RPBE//r²SCAN+rVV10 run on Si(001)-2x1:H, reaction SnH4(g) + H* → SnH3* + H2(g) (exchange with a surface group; the molecule's Sn atom gives one of its own H atoms to the leaving group, and takes the surface's) at a surface Si atom, 2.36 nm² surface cell (remark: not checked against measurements) finished: binding energy before reaction (negative if bound) = 0.22 eV, ΔE_rxn from the separated reactants to the separated products = -0.23 eV, reaction energy to the adsorbed product state, referenced to the separated reactants, before desorption = -0.23 eV, product desorption energy = 0.00 eV
PBE0-D3(BJ) on r²SCAN+rVV10 geometries run on organosilicate glass (SiCOH) with CH3/Si = 1/3 (Si30C10O55H30 model), one H2O molecule, most stable site in a single supercell, center 2.31 Å from the nearest unperturbed host atom, shortest guest–host distance d(H–O) = 1.99 Å (remark: not checked against measurements; the glass is a bond-switching model) finished: solution energy (relative to the free gas, negative if bound) = -0.43 eV
PBEsol ΔSCF on r²SCAN+rVV10 geometries run on distorted, bare (100) slab of cubic TaN, Cl atom (in Cl2HSi; bonded to Si, and to Ta of the surface; one of 2 alike) of reacted SiHCl3 (split into Cl2HSi (on Ta) and Cl (on Ta)), adsorbate coverage of 0.65 per nm² (remark: not checked against measurements; the thin slab distorts; the surface is metastable, as it has a lower form; the slab is probably too thin, so it may be 0.4 eV off; other products may be lower) finished: Cl 2p3/2 binding energy plus the adsorbate-free surface's work function minus the 2p3/2 binding energy of Cl bonded to Si in gaseous SiHCl3 = -2.89 eV
HSE run on amorphous InGa3Zn2O8 capped with amorphous Al2O3, O atom (bonded to 3 Al at 1.74 to 1.89 Å; 2.5 Å from the defect's centre; 5.1 Å into the amorphous Al2O3 from the interface) at an O vacancy (charge 0; 5.2 Å into the amorphous Al2O3 from the interface) in a stack (remark: one small model of the interface) finished: ground-state intrinsic atomic orbital (IAO) charge on the oxygen atom = -0.90 e
r²SCAN molecular dynamics run on fluorinated MgO(111), with 13.1 bridging F per nm², recoil ejection of MgF from the surface, kick along the outward normal to the group MgF as a whole with ligands that it shared with its neighbours, which has 3 Mg-O, 2 Mg-F and 2 F-Mg bonds to the surface and whose Mg lies 0.96 Å below the highest atom, 0.91 nm² cell at 0 K, one trajectory after a recoil of 14.01 eV finished: outward z-displacement of MgF at time 6.94 fs = 0.540 angstrom, outward z-displacement of MgF at time 14.3 fs = 1.06 angstrom, outward z-displacement of MgF at time 21.82 fs = 1.57 angstrom, outward z-displacement of MgF at time 29.54 fs = 2.06 angstrom, outward z-displacement of MgF at time 37.98 fs = 2.56 angstrom, outward z-displacement of MgF at time 47.43 fs = 3.08 angstrom
rev-vdW-DF2 run on the reaction Al(CH3)Cl2* → AlCl2* + CH3* on Mo(111) (remark: this method missed its lab check) finished: energy barrier for the surface reaction from the adsorbed initial state = 0.55 eV, TS energy vs. gas-phase reactant = -2.99 eV
transition-state theory on rev-vdW-DF2 on r²SCAN+rVV10 geometries run on low-density SiO2 glass, one CO2 molecule (remark: not checked against measurements; the glass is a bond-switching model; may hold only below about 10^4 Pa; uncertain by an order of magnitude or more; a real film may be far more permeable; in some cells what the saddle joins is unconfirmed, or a lower path may be missing, or the top is approximate, as no saddle converged, or one of the path's saddles is unconfirmed, so the barrier may be too low) finished: base-10 logarithm of the dilute-gas permeability P in mol/(m s Pa) at 25 °C, median across 5 cells = -13.0
r²SCAN molecular dynamics run on rearranged form of amorphous InGaZnO4 with OH, recoil ejection of OH from the surface, T = 0 K, supercell area 1.16 nm², one trajectory following a 5.413 eV outward normal recoil of the whole OH species, with its O atom 1.33 Å deeper than the topmost atom and 1 O–Ga bond to the surface (remark: a learned potential made the glass) finished: backward pull on the OH unit 7.06 fs into the trajectory = 2.69 eV/Å, backward pull on the OH unit 15.08 fs into the trajectory = 2.68 eV/Å, backward pull on the OH unit 24.05 fs into the trajectory = 2.10 eV/Å, backward pull on the OH unit 36.05 fs into the trajectory = 1.06 eV/Å, backward pull on the OH unit 51.05 fs into the trajectory = 0.67 eV/Å, backward pull on the OH unit 69.05 fs into the trajectory = 0.34 eV/Å
r²SCAN run on threefold-coordinated Si atom bonded to two Ge and one Si close to the interface between a HfO2/SiO2 bilayer and Si0.75Ge0.25(001) epitaxially strained to Si, 0.6 Å into the Si0.75Ge0.25 from interface 4, the lower (001) face of Si0.75Ge0.25 against SiO2, total charge 0, reaction: Si-H → bare Si + H on a nearby anion (remark: one path at one site in one model; the products have a lower arrangement; only H's modes are counted; the same calculation in HSE06 missed its lab check) finished: ZPE correction to the forward barrier (H) = 0.064 eV, ZPE correction to the forward barrier (D) = 0.045 eV, ZPE(transition state) − ZPE(final state) for hydrogen = -0.027 eV, ΔZPE of the reverse barrier with deuterium = -0.019 eV, zero-point energy contribution to ΔE of reaction, with hydrogen = 0.091 eV, ΔZPE of reaction for D = 0.064 eV
r²SCAN run on copper (Cu) (space group No. 225), Ag_Cu-C_i pair, supercell of 108 sites, pair distance 4.04 Å, 1 shared host neighbour, C with 6 neighbouring Cu finished: relaxation volume change ΔV_rel on pairing = -0.2 Å3, maximum host-atom displacement = 0.14 angstrom, q_Bader(Ag) = -0.18 e, shortest Ag-Cu interatomic distance = 2.55 angstrom, Ag off-site displacement = 0.02 angstrom, q_Bader(C) = -0.93 e
optB88-vdW//rev-vdW-DF2 run on reaction Ti(N(CH3)2)Cl* → Ti(N(CH3)2)* + Cl* on Al-terminated Al3Ti(110) (remark: the same calculation in rev-vdW-DF2 missed its lab check; the program warned about an electronic state; the top lies below the separated reactants or products) finished: energy barrier for the surface reaction from the adsorbed initial state = 0.89 eV
r²SCAN+rVV10//rev-vdW-DF2 run on the reaction N2* → 2 N* on Ni/Si-terminated NiSi(111) (remark: not checked against measurements) finished: Δ_rE for separately adsorbed species = -1.26 eV
rev-vdW-DF2 with HSE06 band edges run on normal spinel magnesium aluminate, In substitutional on Mg, chemical potentials referenced to the elemental phases (remark: not checked against measurements) finished: formation energy ΔE_f with the Fermi level at the center of the bandgap = 3.72 eV, favoured charge state with the Fermi energy at the middle of the band gap = 1 e
HSE06 on r²SCAN geometries run on a-Ga2O3, O atom (neighbours Ga at 1.85 Å (which has 4 O), Ga at 1.86 Å (3 O), Ga at 1.95 Å (5 O); 2.91 Å from the defect) at an O vacancy holding one H (charge +1; as H on metal; the missing O was bonded to 3 Ga; nearest metals Ga at 1.7 Å, Ga at 2.5 Å, Ga at 2.6 Å, Ga at 3.6 Å and Ga at 3.6 Å) (remark: such values missed their lab check; a learned potential made the glass; includes a lasting rearrangement of the glass) finished: ¹⁷O quadrupolar coupling constant C_Q = 6.42 MHz, EFG tensor asymmetry = 0.14
detailed balance with unit sticking on optB88-vdW//rev-vdW-DF2 run on CH3NC(CH3)NCH2 on the Al/Co-terminated (110) surface of CoAl (remark: the same calculation in rev-vdW-DF2 missed its lab check on binding energies) finished: lg(k_des/s⁻¹) at T = 200 °C = -10.3, lg(k_des/s⁻¹) at T = 300 °C = -5.0, lg(k_des/s⁻¹) at T = 400 °C = -1.2
transition-state theory on optB88-vdW//r²SCAN+rVV10 run on model native oxide of Cu: Cu2O(100), bridging OH coverage 5.6 per nm², MoOCl4 adsorbed, surface cell area 1.43 nm², p = 10 Pa (remark: not checked against measurements; an electron probably moves on adsorption) finished: log₁₀ of the equilibrium fractional surface coverage of the undissociated molecule at 250 °C, reactions excluded = 0.0
HSE run on 3C-silicon carbide (space group No. 216), Rh substitutional on C, in the q = +1 charge state (remark: from a small supercell, whose images affect the defect strongly) finished: diagonal element of the isotropic on-site force-constant matrix of Rh = 22.6 eV/Å²
harmonic transition-state theory on RPBE//rev-vdW-DF2 run on OSiO* -> SiO* + O* on RhSi(011) with the MnP structure, Si-terminated, in the b < a < c setting finished: log10 k_fwd (s⁻¹) at 200 °C = 0.6, log10 k_fwd (s⁻¹) at 300 °C = 2.8, log10 k_fwd (s⁻¹) at 400 °C = 4.4, log₁₀(k_−1/s⁻¹), reverse step, per site with θ = 1 for each reacting adsorbate, T = 300 °C = 13.0
HSE06 on r²SCAN+rVV10 geometries run on perovskite SrHfO3, (001) film at -2% biaxial strain, space group P21/m (remark: not checked against measurements) finished: calculated band gap = 5.89 eV
LAK on r²SCAN geometries run on a-In–Ga–Zn–O with cation ratio In:Ga:Zn = 2:1:1, O atom (bonded to 1 In, 1 Ga and 1 Zn; 2.52 Å from the defect) at interstitial H (charge -1; as a hydroxyl; nearest metals Ga at 2.3 Å, Zn at 2.5 Å, In at 2.7 Å, In at 2.8 Å and Zn at 2.8 Å) (remark: such values missed their lab check; a learned potential made the glass; it may ionize in a larger cell; metals trap two of the electrons, and in HSE06 such forms are almost never as stable as charge +1; includes a lasting rearrangement of the glass) finished: ¹⁷O quadrupolar coupling constant C_Q = 4.20 MHz
RPBE run on iron (Fe) (space group No. 229), interstitial H (H_i) diffusion, ferromagnetic phase, highest saddle-point configuration of the 3D diffusion pathway, 5 Fe in the first shell of H finished: lower vibrational energy ħω of H perpendicular to the migration path (host atoms fixed) = 137 meV, higher vibrational energy ħω of H perpendicular to the migration path (host atoms fixed) = 233 meV
r²SCAN+rVV10 run on benzaldehyde adsorbed on hydroxylated α-Al2O3(0001), with 15.3 bridging OH per nm², non-dissociative adsorption, θ = 0.73 nm⁻² (remark: not checked against measurements) finished: adsorption energy, negative when adsorption is favourable = -0.86 eV
PBE0-D3(BJ)//ωB97X-D3(BJ) run on gaseous Cr(acac)3⁺, triplet, cation of: tris(acetylacetonato)chromium (remark: a ground state's spin is unsure) finished: quintet–triplet electronic energy gap (E_Q − E_T) = 0.14 eV
r²SCAN run on gallium zinc oxide (amorphous, 1 Ga per 2 Zn), O atom (bonded to 1 Ga and 3 Zn; 2.81 Å from the defect) at interstitial H (charge +1; as a hydroxyl; nearest metals Zn at 2.5 Å, Zn at 2.5 Å, Zn at 2.7 Å, Zn at 2.9 Å and Zn at 3.2 Å) (remark: not checked against measurements; a learned potential made the glass; includes a lasting rearrangement of the glass; without the cell's charged background, about 0.2 eV higher per unit of positive charge; with the core hole its sign may differ) finished: initial-state chemical shift of the O 1s binding energy from its mean in the defect-free film = -0.07 eV, defect-induced initial-state shift in the O 1s binding energy of the same atom = 0.00 eV